At the r2SCAN+rVV10 level, one HF molecule in densified amorphous SiO2 (at one cell's bottleneck, in a ring of 10 Si and 10 O atoms, centred 1.87 Å from the nearest atom of the undisturbed glass, closest contact H to O 1.58 Å, at the transition state) (remark: the glass is a bond-switching model) shows a highest harmonic frequency of the guest (host atoms fixed) of 3370 1/cm, a 2nd highest harmonic eigenfrequency of the guest with the glass immobilised of 930 1/cm, a 3rd highest harmonic normal-mode frequency of the gas species with the glass network fixed of 660 1/cm, an ω_harm of the guest (4th highest mode, fixed host) of 340 1/cm and an ω_harm of the guest (5th highest mode, fixed host) of 160 1/cm.
According to r2SCAN+rVV10, one HF molecule in sp²-bonded amorphous phase of BN (at one cell's bottleneck, in a ring of 9 B and 9 N atoms, centred 2.15 Å from the nearest atom of the undisturbed glass, closest contact H to N 1.45 Å, at the transition state) (remark: the glass is a bond-switching model; for the intact gas, which may also react with the glass) has a highest harmonic frequency of the guest (host atoms fixed) of 2930 1/cm, a 2nd highest harmonic eigenfrequency of the guest with the glass immobilised of 890 1/cm, a 3rd highest harmonic normal-mode frequency of the gas species with the glass network fixed of 870 1/cm, an ω_harm of the guest (4th highest mode, fixed host) of 390 1/cm and an ω_harm of the guest (5th highest mode, fixed host) of 130 1/cm.
According to r2SCAN+rVV10, one Kr atom in Si₂₈B₂₄N₅₄C₈H₁₀ model of amorphous SiBCN with 8 at.% hydrogen (at one cell's lowest site, centred 2.99 Å from the nearest atom of the undisturbed glass, closest contact Kr to H 2.99 Å, at rest) (remark: the glass is a bond-switching model) has a highest harmonic frequency of the guest (host atoms fixed) of 90 1/cm, a 2nd highest harmonic eigenfrequency of the guest with the glass immobilised of 50 1/cm and a 3rd highest harmonic normal-mode frequency of the gas species with the glass network fixed of 40 1/cm.
At the r2SCAN+rVV10 level, one H2 molecule in hydrogenated amorphous silicon, with 10% H (modelled as H12Si108) (at one cell's bottleneck, in a ring of 8 Si atoms, centred 1.19 Å from the nearest atom of the undisturbed glass, closest contact H to H 1.62 Å, at the transition state) (remark: a learned potential made the glass; for the intact gas, which may also react with the glass) shows a highest harmonic frequency of the guest (host atoms fixed) of 3940 1/cm, a 2nd highest harmonic eigenfrequency of the guest with the glass immobilised of 880 1/cm, a 3rd highest harmonic normal-mode frequency of the gas species with the glass network fixed of 640 1/cm, an ω_harm of the guest (4th highest mode, fixed host) of 350 1/cm and an ω_harm of the guest (5th highest mode, fixed host) of 280 1/cm.
According to r2SCAN+rVV10, one HCl molecule in hybrid organosilica glass (SiCOH) with CH₂ substituted for one in four bridging oxygens (simulation cell Si₃₂C₁₆O₄₈H₃₂) (at one cell's lowest site, centred 2.61 Å from the nearest atom of the undisturbed glass, closest contact H to O 2.00 Å, at rest) (remark: the glass is a bond-switching model) has a highest harmonic frequency of the guest (host atoms fixed) of 2680 1/cm, a 2nd highest harmonic eigenfrequency of the guest with the glass immobilised of 460 1/cm, a 3rd highest harmonic normal-mode frequency of the gas species with the glass network fixed of 430 1/cm, an ω_harm of the guest (4th highest mode, fixed host) of 100 1/cm, an ω_harm of the guest (5th highest mode, fixed host) of 70 1/cm and an ω_harm of the guest (6th highest mode, fixed host) of 50 1/cm.
According to r2SCAN+rVV10, one triplet O2 molecule in non-crystalline SiCN hydrogenated to 39 at.% H (cell formula Si₃₆N₂₂C₂₈H₅₄) (at one cell's bottleneck, centred 1.9 Å from the nearest atom of the undisturbed glass, closest contact O to H 2.30 Å, at the transition state) (remark: the glass is a bond-switching model; the search can miss sites where the gas takes an electron or reacts) has a highest harmonic frequency of the guest (host atoms fixed) of 1620 1/cm, a 2nd highest harmonic eigenfrequency of the guest with the glass immobilised of 160 1/cm, a 3rd highest harmonic normal-mode frequency of the gas species with the glass network fixed of 140 1/cm, an ω_harm of the guest (4th highest mode, fixed host) of 80 1/cm and an ω_harm of the guest (5th highest mode, fixed host) of 70 1/cm.
According to r2SCAN+rVV10, one CH4 molecule in porous organosilicate glass (SiCOH) with two methyl groups to three Si (modelled as Si27C18O45H54) (at one cell's bottleneck, centred 3.16 Å from the nearest atom of the undisturbed glass, closest contact H to H 2.90 Å, at the transition state) (remark: the glass is a bond-switching model) has a highest harmonic frequency of the guest (host atoms fixed) of 3140 1/cm, a 2nd highest harmonic eigenfrequency of the guest with the glass immobilised of 3130 1/cm, a 3rd highest harmonic normal-mode frequency of the gas species with the glass network fixed of 3130 1/cm, an ω_harm of the guest (4th highest mode, fixed host) of 3010 1/cm, an ω_harm of the guest (5th highest mode, fixed host) of 1550 1/cm and an ω_harm of the guest (6th highest mode, fixed host) of 1550 1/cm.
At the r2SCAN+rVV10 level, one Ar atom in amorphous phase of Si₂N₂O (at one cell's lowest site, centred 3.21 Å from the nearest atom of the undisturbed glass, closest contact Ar to O 3.23 Å, at rest) (remark: a learned potential made the glass) shows a highest harmonic frequency of the guest (host atoms fixed) of 100 1/cm, a 2nd highest harmonic eigenfrequency of the guest with the glass immobilised of 60 1/cm and a 3rd highest harmonic normal-mode frequency of the gas species with the glass network fixed of 50 1/cm.
According to r2SCAN+rVV10, one Ne atom in hydrogenated a-C containing 36 atom % H (C₉₆H₅₄ supercell) (at one cell's bottleneck, centred 1.65 Å from the nearest atom of the undisturbed glass, closest contact Ne to H 1.85 Å, at the transition state) (remark: the glass is a bond-switching model) has a highest harmonic frequency of the guest (host atoms fixed) of 300 1/cm and a 2nd highest harmonic eigenfrequency of the guest with the glass immobilised of 250 1/cm.
At the r2SCAN+rVV10 level, one Cl2 molecule in fluorosilicate glass (SiOF) with 7% F (modelled as Si36F8O68) (at one cell's bottleneck, in a ring of 11 Si and 11 O atoms, centred 2.14 Å from the nearest atom of the undisturbed glass, closest contact Cl to O 2.73 Å, at the transition state) (remark: the glass is a bond-switching model) shows a highest harmonic frequency of the guest (host atoms fixed) of 560 1/cm, a 2nd highest harmonic eigenfrequency of the guest with the glass immobilised of 210 1/cm, a 3rd highest harmonic normal-mode frequency of the gas species with the glass network fixed of 180 1/cm, an ω_harm of the guest (4th highest mode, fixed host) of 160 1/cm and an ω_harm of the guest (5th highest mode, fixed host) of 100 1/cm.
At the r2SCAN+rVV10 level, one CH4 molecule in phosphosilicate glass (PSG) with P:Si = 1:8 (Si₃₂P₄O₇₄ model) (at one cell's bottleneck, in a ring of 7 Si, 2 P and 9 O atoms, centred 1.8 Å from the nearest atom of the undisturbed glass, closest contact H to O 2.02 Å, at the transition state) (remark: the glass is a bond-switching model) shows a highest harmonic frequency of the guest (host atoms fixed) of 3350 1/cm, a 2nd highest harmonic eigenfrequency of the guest with the glass immobilised of 3220 1/cm, a 3rd highest harmonic normal-mode frequency of the gas species with the glass network fixed of 3190 1/cm, an ω_harm of the guest (4th highest mode, fixed host) of 3080 1/cm, an ω_harm of the guest (5th highest mode, fixed host) of 1620 1/cm and an ω_harm of the guest (6th highest mode, fixed host) of 1550 1/cm.
At the r2SCAN+rVV10 level, one H2O molecule in amorphous silicon nitride with 20 at.% incorporated H (SiN:H, simulated as Si₄₄N₆₂H₂₆) (at one cell's lowest site, centred 2.06 Å from the nearest atom of the undisturbed glass, closest contact H to H 1.69 Å, at rest) (remark: the glass is a bond-switching model; for the intact gas, which may also react with the glass) shows a highest harmonic frequency of the guest (host atoms fixed) of 3670 1/cm, a 2nd highest harmonic eigenfrequency of the guest with the glass immobilised of 3140 1/cm, a 3rd highest harmonic normal-mode frequency of the gas species with the glass network fixed of 1610 1/cm, an ω_harm of the guest (4th highest mode, fixed host) of 850 1/cm, an ω_harm of the guest (5th highest mode, fixed host) of 630 1/cm and an ω_harm of the guest (6th highest mode, fixed host) of 460 1/cm.
At the r2SCAN+rVV10 level, one H2O molecule in amorphous Si4O5N2 (at one cell's bottleneck, in a ring of 6 Si, 1 N and 5 O atoms, centred 1.91 Å from the nearest atom of the undisturbed glass, closest contact H to O 1.88 Å, at the transition state) (remark: a learned potential made the glass; for the intact gas, which may also react with the glass) shows an ω_harm of the guest (7th highest mode, fixed host) of 340 1/cm and an ω_harm of the guest (8th highest mode, fixed host) of 290 1/cm.
According to r2SCAN+rVV10, one H2O molecule in hydrogenated amorphous silicon carbonitride (SiCN:H) with 21% H (modelled as Si46N32C26H28) (at one cell's lowest site, centred 2.05 Å from the nearest atom of the undisturbed glass, closest contact H to H 2.00 Å, at rest) (remark: the glass is a bond-switching model; for the intact gas, which may also react with the glass) has a highest harmonic frequency of the guest (host atoms fixed) of 3690 1/cm, a 2nd highest harmonic eigenfrequency of the guest with the glass immobilised of 3580 1/cm, a 3rd highest harmonic normal-mode frequency of the gas species with the glass network fixed of 1620 1/cm, an ω_harm of the guest (4th highest mode, fixed host) of 500 1/cm, an ω_harm of the guest (5th highest mode, fixed host) of 450 1/cm and an ω_harm of the guest (6th highest mode, fixed host) of 410 1/cm.
According to r2SCAN+rVV10, one Cl2 molecule in BPSG (Si₂₈B₆P₄O₇₅ model, Si:B:P = 14:3:2) (at one cell's bottleneck, in a ring of 8 Si, 1 P and 9 O atoms, centred 2.29 Å from the nearest atom of the undisturbed glass, closest contact Cl to O 2.68 Å, at the transition state) (remark: the glass is a bond-switching model; bonds of the glass change; a lower path may be missing) has a highest harmonic frequency of the guest (host atoms fixed) of 570 1/cm, a 2nd highest harmonic eigenfrequency of the guest with the glass immobilised of 210 1/cm, a 3rd highest harmonic normal-mode frequency of the gas species with the glass network fixed of 200 1/cm, an ω_harm of the guest (4th highest mode, fixed host) of 190 1/cm and an ω_harm of the guest (5th highest mode, fixed host) of 140 1/cm.
According to r2SCAN+rVV10, one H2O molecule in amorphous phase of InGaZnO₄ (at one cell's lowest site, centred 2.05 Å from the nearest atom of the undisturbed glass, closest contact H to O 1.31 Å, at rest) (remark: a learned potential made the glass; bonds of the glass change; for the intact gas, which may also react with the glass) has an ω_harm of the guest (7th highest mode, fixed host) of 470 1/cm, an ω_harm of the guest (8th highest mode, fixed host) of 340 1/cm and an ω_harm of the guest (9th highest mode, fixed host) of 310 1/cm.